RPBE//r2SCAN+rVV10 run on fluorine-passivated Si0.5Ge0.5(100)-2×1 surface with a single F bonded to every dimer atom, etch step (*Si)SiF3 + *Ge-F → *Si-*Ge + SiF4(g), where the two that stay were already bonded before the step (SiF4 leaving, with a neighbour's F; once the site has reacted with 2 F2), Si site with initial bond lengths Si–F 1.56, 1.58, 1.60 Å and Si–Si 2.33 Å, 2.33 Å bond cleaved, 1.22 nm² cell (remark: not checked against measurements; may include the relief of strain in an etched pit; one random arrangement of the alloy) finished: reaction energy to the adsorbed products, before desorption = -0.42 eV
ωB97M-V/SMD//B3LYP-D4 run on oxidation of the Si–Ge bond in SiH3-GeH3 (a cluster model of SiGe) by aqueous H2O2 in the presence of F⁻, nonconcerted oxidation, 3 additional explicit H₂O, 1 M preformed etchant complex (remark: this method missed its lab check; ωB97M-V's barriers for Ge and SiGe are far above those from measured etch rates) finished: gas-phase electronic energy term in the Gibbs free energy barrier ΔG‡ at 25 °C = 8.5 kJ/mol, continuum solvation contribution to ΔG‡ at 25 °C = 55.0 kJ/mol, zero-point energy contribution to the Gibbs free energy of activation at 25 °C = -6.4 kJ/mol, thermal enthalpy contribution to ΔG‡ at 25 °C = 1.4 kJ/mol, −TΔS contribution to ΔG‡ at 25 °C = 44.5 kJ/mol
LAK on r2SCAN geometries run on low-density amorphous InGaZnO4 (5.53 g/cm³), Zn atom (bonded to 4 O; to 5 O without the defect; 2.76 Å from the defect) at interstitial H (charge +1; as a hydroxyl; nearest metals Zn at 2.4 Å, Ga at 2.7 Å, Zn at 2.8 Å, Ga at 2.8 Å and Zn at 2.9 Å) (remark: such values missed their lab check; a learned potential made the glass) finished: C_Q(⁶⁷Zn) = 30.4 MHz
r2SCAN+rVV10 run on tetragonal P4mm PbZr0.5Ti0.5O3(001) ferroelectric capacitor with Au(001) electrodes under short-circuit boundary conditions, 17 cation planes thick, ending in PbO, ordered alloy, fcc Au strained to fit the film, abrupt single-domain model, planes counted from the interface that the polarization points away from (remark: not checked against measurements) finished: DOS at the Fermi level in cation layer 7 = 6.4e-07 per eV per cation, DOS at the Fermi level in cation layer 8 = 2.4e-06 per eV per cation, DOS at the Fermi level in cation layer 9 = 1e-07 per eV per cation, DOS at the Fermi level in cation layer 10 = 1.4e-06 per eV per cation, DOS at the Fermi level in cation layer 11 = 7.6e-07 per eV per cation, DOS at the Fermi level in cation layer 12 = 2e-05 per eV per cation